Calculated properties

CsRuP2O8 (P-3)
functional: DFT (r2SCAN)
separation of the two highest valence bands in the VBM spin channel: 0.24 eV

Sr2CeTa2N6 (I4/mmm)
functional: DFT (r2SCAN)
energy above the convex hull: 0.0 meV atom⁻¹
cohesive energy Ec: 6.28 eV/atom
ρ_calc: 7.71 g cm⁻³
formation energy with SOC: -1.534 eV/atom

MnCrSc (I2_12_12_1)
functional: DFT (r2SCAN)
volume scaling exponent of the magnetic moment: 0.92
bulk modulus: 60.1 GPa

Sc4GaSnN2 (P-6m2)
functional: DFT (r2SCAN)
optical reflectivity R at 450 nm: 43 %
optical reflectivity R at 550 nm: 51 %
optical reflectivity R at 633 nm: 54 %
optical reflectivity R at 650 nm: 54 %

Rb2NiPdCl6 (Fm-3m)
functional: r2SCAN+U
electron DOS mass mde: 0.71 m₀
electron effective density of states (Nc) at 300 K: 1.5e+19 per cm³
CB1–CB2 separation within the CBM spin channel: 1.36 eV
opposite-spin CB edge relative to the overall CB minimum: 1.52 eV
hole effective mass mp*: 0.95 m₀
valence-band density-of-states effective mass: 4.3 m₀

α-Zn2BaP2
functional: DFT (r2SCAN)
zz component of the Ba electric-field-gradient tensor in its principal axis system: -5.31 ×10²¹ V/m²
EFG asymmetry (Ba): 0.42
size of the Ba NMR quadrupolar coupling CQ: 30.3 MHz
maximum barium nuclear quadrupole resonance (NQR) frequency: 15.6 MHz

AlNi2Ho2 (Immm)
functional: DFT (r2SCAN)
mean atomic volume: 18.2 Å³ per atom

CuDyOSe (P4/nmm)
functional: DFT (r2SCAN)
ratio of bulk to shear moduli (K/G): 2.26
longitudinal sound velocity: 4.26 km/s
sound velocity vT (shear mode): 2.25 km/s
average elastic wave velocity vm: 2.51 km/s
ΘD: 295 K
theoretical minimum κL: 0.76 W/(m K)

CoMgSi2O6 (C2/c)
functional: r2SCAN+U
nearest-neighbour Si–O distance: 1.59 Å
nearest-neighbour Mg–O distance: 2.00 Å
nearest-neighbour Co–O distance: 2.07 Å

PtTbP (P-6m2)
functional: DFT (r2SCAN)
E_form: -1.53 eV/atom

Pt3Mg2Y (P4/mmm)
functional: DFT (r2SCAN)
zz component of the Y electric-field-gradient tensor in its principal axis system: 2.27 ×10²¹ V/m²
EFG asymmetry (Y): 0.00
zz component of the Mg electric-field-gradient tensor in its principal axis system: 0.53 ×10²¹ V/m²
EFG asymmetry (Mg): 0.00
size of the Mg NMR quadrupolar coupling CQ: 2.57 MHz
maximum magnesium nuclear quadrupole resonance (NQR) frequency: 0.771 MHz

PdCu2Cl4 (I4/m)
functional: r2SCAN + SOC
SOC-induced valence-band spin splitting: 0.00 meV
spin-splitting coefficient αVB: 0.00 eV Å
conduction-band spin splitting: 0.00 meV
spin-splitting parameter α of the conduction band: 0.00 eV Å